First-principles data

According to r²SCAN+U, NiSr2O3Cl in P4/nmm, No. 129 has an atomic volume of 15.4 Å³/atom. According to r2SCAN, RhZr3 in I-42m, No. 121 has a DOS(EF) of 1.13 per eV per atom. At the r2SCAN level, Zn2Pd5La5 in C2/m, No. 12 shows a ρλ product along the least favorable axis of 38.5 ×10⁻¹⁶ Ω m². At the r2SCAN level, MnCo4Ni4 in I4/mmm shows a volume scaling exponent of the magnetic moment of 0.39 and a B of 203 GPa. According to r2SCAN, RuCoSrP2 in I-4m2, No. 119 has an average interband ε₂ between 800 and 2500 nm of 18. According to r2SCAN, ZrHf2C3 in P-3m1, No. 164 has an EFG Vzz (Hf) of 0.20 ×10²¹ V/m², an asymmetry parameter η of the Hf EFG tensor of 0.00, a magnitude of CQ(Hf) of 16.6 MHz, a highest Hf NQR frequency of 3.56 MHz, an EFG Vzz (Zr) of -0.20 ×10²¹ V/m² and an asymmetry parameter η of the Zr EFG tensor of 0.00. At the r2SCAN level, SnRhLa in C2/m, No. 12 shows a bare Drude plasma energy of 2.86 eV, an unscreened plasma energy (minimum over polarisation directions) of 2.36 eV, a position of the lowest plasmon resonance of 12.50 eV, an αs (opaque sample) of 49 %, a daylight transmittance of a 10 nm film of 28 % and a bandwidth of hyperbolic dispersion of 0.00 eV. According to r2SCAN, Ir2CuB in Cmcm has an average interband ε₂ between 800 and 2500 nm of 31.